Calculated properties

Calculations on yttrium zirconium nitride (Y5ZrN6) (space group P63/mmc) with r2SCAN meta-GGA (remark: the magnetic order is undecided) yield a net spin moment of 0.00 μB/atom.

Calculations on Ti4Au6N3 (space group P4/mmm) with r2SCAN meta-GGA (remark: the magnetic order is undecided) yield a net spin moment of 0.00 μB/atom.

Calculations on gallium sulfide (Ga2S3) (space group Imm2) with r²SCAN+rVV10 yield a net spin moment of 0.00 μB/atom.

Calculations on calcium lanthanum thorium antimonide (Ca3La2Th4Sb9) (space group Immm) with r2SCAN meta-GGA yield a net spin moment of 0.00 μB/atom.

With r²SCAN+rVV10, we obtain for cesium aluminum antimonide (Cs6AlSb3) (space group P63/mmc) a net spin moment of 0.00 μB/atom.

Calculations on rubidium barium tantalum oxide (RbBaTaO4) (space group P4/nmm) with r²SCAN+rVV10 yield a net spin moment of 0.00 μB/atom.

With r2SCAN meta-GGA, we obtain for molybdenum zinc silicide (Mo3ZnSi5) (space group I4mm) a net spin moment of 0.07 μB/atom.

With HSE06 hybrid DFT, we obtain for indium aluminum phosphide (In2AlP3) (space group Cmc21) a net spin moment of 0.00 μB/atom.

Calculations on Ga3Na3Te2O12 (space group P2) with r2SCAN meta-GGA yield a net spin moment of 0.00 μB/atom.

With r²SCAN+rVV10, we obtain for YScRh2Te2 (space group Pmn21) a net spin moment of 0.00 μB/atom.

With rev-vdW-DF2, we obtain for GeAs2Te4 (space group Pmn21) a net spin moment of 0.00 μB/atom.

Calculations on Zr2Sb (space group P63/mmc) with r2SCAN meta-GGA yield a net spin moment of 0.00 μB/atom.

With HSE06 hybrid DFT, we obtain for Zn7CdMg2Te2O16 (space group C2221) a net spin moment of 0.00 μB/atom.

With r²SCAN+U, we obtain for cobalt vanadium oxide (Co3V2O8) (space group R-3m) a net spin moment of 0.69 μB/atom.

With r2SCAN meta-GGA, we obtain for uranium ruthenium silicide (URu2Si2) (space group I4/mmm) (remark: the magnetic order is undecided) a net spin moment of 0.47 μB/atom.

With r²SCAN+rVV10, we obtain for rock-salt NaF (space group Fm-3m) a net spin moment of 0.00 μB/atom.